Simulation summary

- wurtzite AlN (P63mc), Ge on Al's site next to O on N's site, charge -2: DFT (r2SCAN) (remark: such values missed their lab check) initial-state N 1s binding-energy shift from the perfect crystal (mean over 2 atoms 2.7 Å from the defect's centre) -1.42 eV, initial-state N 1s binding-energy shift from the perfect crystal (one atom 3.2 Å from the defect's centre) -2.08 eV, initial-state N 1s binding-energy shift from the perfect crystal (mean over 2 atoms 3.7 Å from the defect's centre) -0.66 eV, initial-state N 1s binding-energy shift from the perfect crystal (mean over 2 atoms 3.9 Å from the defect's centre) -0.76 eV, initial-state N 1s binding-energy shift from the perfect crystal (one atom 4.9 Å from the defect's centre) -1.26 eV, initial-state N 1s binding-energy shift from the perfect crystal (mean over 2 atoms 5.5 Å from the defect's centre) -1.21 eV
- h-boron nitride, complex of a C substitutional on B and a vacant N site, at the measured lattice, charge -2: DFT (r2SCAN) (remark: such values missed their lab check) initial-state N 1s binding-energy shift from the perfect crystal (one atom 1.4 Å from the defect's centre) -3.08 eV, initial-state N 1s binding-energy shift from the perfect crystal (one atom 1.9 Å from the defect's centre) -1.17 eV, initial-state N 1s binding-energy shift from the perfect crystal (one atom 2.4 Å from the defect's centre) -1.82 eV, initial-state N 1s binding-energy shift from the perfect crystal (one atom 2.7 Å from the defect's centre) -1.44 eV, initial-state N 1s binding-energy shift from the perfect crystal (one atom 2.9 Å from the defect's centre) -2.32 eV, initial-state N 1s binding-energy shift from the perfect crystal (one atom 3.3 Å from the defect's centre) -1.68 eV